DFT results

MgAgSb in F-43m, (100) surface; RPBE; adsorption energy of N by RPBE: 1.52 eV
beta-gallium sesquioxide, substitutional palladium on the gallium site (Pd_Ga); r²SCAN, against HSE06's band edges; defect's donor level, below the conduction-band bottom: 1.55 eV; defect's acceptor level, above the valence-band top: 3.86 eV; defect's deepest level, from the nearer band edge: 1.55 eV; peak of the defect's emission: 1.58 eV; defect's classical barrier to capture: 0.59 eV
VP₂O₇(111) in C2/c, no. 15; r²SCAN+U; surface energy: 0.86 J/m2
Al2GeO5 in Pnnm, interstitial S; r2SCAN meta-GGA; volume that one added S atom takes up: 6.9 Å³; change of the cell's net moment with one S atom added: 0.00 μB
ZrAsTe in Immm; r2SCAN meta-GGA; energy of the cheapest swap of two unlike atoms: 1.16 eV
Ti₅NbC₃(10-1) in C2/m, no. 12; r2SCAN meta-GGA; work function: 3.45 eV
Y₁₁RuF₃₆ in P1, no. 1; HSE06 hybrid DFT; calculated least direct gap: 4.07 eV
CaRu₄B₄ in I4₁/acd, no. 142; r2SCAN meta-GGA; energy of formation: -0.39 eV/atom
ordered Cd₀.₅Zn₀.₅Se in R3m, no. 160; r²SCAN+rVV10; flatness of the equilibrium shape: 1; mean surface energy of the equilibrium shape: 0.471 J/m²
rock-salt HfC in Fm-3m; r2SCAN meta-GGA; elongation of the equilibrium shape: 1; flatness of the equilibrium shape: 1; share of the equilibrium shape on its main form of face: 100 %; mean surface energy of the equilibrium shape: 1.861 J/m²; formation energy of a 5 nm particle: -0.870 eV per atom; sphericity of the equilibrium shape: 0.81; vs measured: HfC (phase not stated): mean surface energy 2.13 J/m² (1723 K, multiphase equilibrium)
In3Al8BiSb12 in P1; HSEsol; net moment: 0.00 μB/atom
scheelite-type neodymium orthoarsenate, start: r²SCAN; GW (G0W0@r²SCAN) (remark: 4f levels left out); calculated band gap: 7.13 eV